Computed values

With PBEsol, we obtain for a neutral Li vacancy in antifluorite Li2S [Fm-3m] (48-atom cell) an average outward breathing displacement of the defect's nearest neighbours of 0.121 Å and a maximum atomic displacement in the host lattice of 0.165 Å.
With PBEsol+D3(BJ), we obtain for a nanosheet of InGaS2 [P63mc, #186] (1 layer) a me* of 0.21 mₑ.